Simulation summary

At the PBE level, Ta2W3Ge5Si5 [Cm, No. 8] shows an average DOS within approximately ±0.4 eV of the Fermi level of 0.244 states/eV per atom.